Simulation summary

- trigonal BaZnO2 (space group P3_121): r2SCAN D_calc 5.80 g/cm^3, ΔE vs. competing phases -11 meV/atom, crystal binding energy relative to isolated atoms 4.56 eV per atom
- tetragonal BaCu2O2 (space group I4_1/amd): r2SCAN D_calc 5.98 g/cm^3, ΔE vs. competing phases -4 meV/atom, crystal binding energy relative to isolated atoms 4.60 eV per atom
- tetragonal La2SbO2 (space group I4/mmm): r2SCAN+rVV10 D_calc 6.30 g/cm^3, crystal binding energy relative to isolated atoms 6.38 eV per atom, DOS(EF) 0.17 per eV per atom
- stishovite (SiO2) (space group P4_2/mnm): r2SCAN D_calc 4.27 g/cm^3, ΔE vs. competing phases 143 meV/atom, crystal binding energy relative to isolated atoms 6.33 eV per atom; vs experiment: density = 4.28 g/cm³ (stishovite, 298 K, crystallographic), cohesive energy = 1809.7 kJ/mol, or 6.252 eV per atom (stishovite, 298 K, enthalpy of atomisation from thermochemical data)
- cubic GeSi10N12 (space group I-43m): r2SCAN D_calc 3.25 g/cm^3, ΔE vs. competing phases 57 meV/atom, crystal binding energy relative to isolated atoms 5.81 eV per atom
- LaPt2Ge2 (space group I4/mmm): r2SCAN D_calc 11.37 g/cm^3, ΔE vs. competing phases 116 meV/atom, crystal binding energy relative to isolated atoms 5.53 eV per atom, DOS(EF) 0.51 per eV per atom
- monoclinic CaV2O6 (space group C2/m): r2SCAN+rVV10 D_calc 3.27 g/cm^3, crystal binding energy relative to isolated atoms 6.08 eV per atom
- tetragonal Sr2MnNbO6 (space group I4/m): r2SCAN D_calc 5.58 g/cm^3, ΔE vs. competing phases -20 meV/atom, crystal binding energy relative to isolated atoms 6.00 eV per atom